Computed values

Task: estimate the optB88-vdW result for body-centered cubic molybdenum.
Answer: near-Fermi-level density of states (DOS, window half-width ≈ 0.4 eV) 0.695 states/eV per atom

Q: What does LDA give for K2PbO3 [Cmcm] (remark: doubtful: it includes the strain energy of another functional's geometry)?
A: The formation enthalpy is -1.50 eV per atom.

Q: What does HSE06@PBE give for the (110) surface of CsCl-type TlI [Pm-3m] (5.9 Å film)?
A: The calculated electronic band gap is 2.62 eV.
In the lab, bulk TlI (Cmcm) shows a band gap of 2.79 eV.

Task: estimate the HSE06 result for the In3P2Sb(100) surface [#119] (10.8 Å film).
Answer: calculated electronic band gap 1.23 eV

Task: estimate the PBEsol result for the MoFePt2(110) surface [#123] (5.7 Å film) (remark: doubtful).
Answer: spin polarization near EF -37.87 %

Task: estimate the PBEsol result for V2N3 [#164].
Answer: near-Fermi-level density of states (DOS, window half-width ≈ 0.4 eV) 0.462 states/eV per atom

Q: What does PBEsol give for the (10-11) surface of Ag [R-3m] (7.4 Å film)?
A: The surface energy per unit area is 1.03 J/m^2.
In experiments on Ag (Fm-3m), the mean surface energy is 1.14 J/m².

Q: What does PET-OMat-S (machine-learned potential) give for the InGaPSb(11-20) surface [#160] (8.5 Å film)?
A: The surface energy per unit area is 0.47 J/m^2.

Task: estimate the LDA result for the In4NAs3(11-20) surface [#160] (8.1 Å film).
Answer: VBM depth below vacuum 5.25 eV

Q: What does optB86b-vdW give for Ge substituting for P (next to 3 Al and 1 In) in CuPt-ordered InAlP2 [R3m] (1 in 14) (remark: doubtful: it includes the strain energy of another functional's geometry)?
A: The substitutional energy is 1.89 eV.

Q: What does SCAN give for the w-boron nitride(11-20) surface (5.1 Å film) (remark: doubtful: it includes the strain energy of another functional's geometry)?
A: The surface energy per unit area is 2.30 J/m^2.

Task: estimate the LDA result for an atomically thin sheet of CdCl2-type nickel(II) chloride [#166] (3 layers).
Answer: cleavage energy 0.15 J/m^2

Task: estimate the r²SCAN result for the Ca4Bi2O(100) surface [#139] (7.1 Å film).
Answer: surface energy per unit area 0.99 J/m^2

Task: estimate the LDA result for ordered Sn0.5Ge0.5 [#194].
Answer: avg. Fermi velocity vF 9.188 10⁵ m/s

Q: What does rev-vdW-DF2 give for the loellingite iron diarsenide(100) surface (13.1 Å film) (remark: doubtful)?
A: The calculated electronic band gap is 0.00 eV.
Experimentally, bulk FeAs2 (marcasite/loellingite type, Pnnm) has a band gap of 0.2 eV (300 to 550 K, thermal gap, from slope Eg/2kT, resistivity vs temperature).

Task: estimate the PBEsol result for Hf2TiSiO8 [#44] (remark: doubtful).
Answer: CBM effective mass 1.34 m0

Task: estimate the RPBE result for LaYO3 [P3m1].
Answer: calculated electronic band gap 4.14 eV

Q: What does PBEsol give for VTaO4 [#65]?
A: The formation enthalpy is -2.62 eV per atom.

Task: estimate the PBEsol result for ordered Ge0.5Si0.5O2 [#22].
Answer: theoretical density 4.758 g cm⁻³, avg. NN distance rNN 1.797 Å and average distance from Ge to its 6 nearest neighbors 1.873 Å

Task: estimate the PBEsol result for neutral V_N (site 4 of 6) in InGa4AlN6 [#156] (36-atom cell) (remark: doubtful).
Answer: total spin magnetic moment of the cell 0.125 Bohr magnetons and largest local spin magnetic moment μ_spin 0.010 Bohr magnetons

Q: What does PBEsol give for SrPbHfTiO6 [#47]?
A: The CBM effective mass is 0.70 m0.

Task: estimate the revPBE result for the ordered In0.2Al0.8Sb(11-20) surface [#160] (8.9 Å film).
Answer: CBM depth below vacuum 3.72 eV

Task: estimate the LDA result for NbW3Se2S2Te4 [Pm] (remark: doubtful: the average over energy may be far from the value at the Fermi level itself, and can even change the other way).
Answer: near-Fermi-level density of states (DOS, window half-width ≈ 0.4 eV) 0.312 states/eV per atom

Task: estimate the PBEsol result for Mn substituting for Ni in CoNiB2 [C2/m] (1 in 6) (remark: doubtful: the average over energy may be far from the value at the Fermi level itself, and can even change the other way).
Answer: near-Fermi-level density of states (DOS, window half-width ≈ 0.4 eV) 0.443 states/eV per atom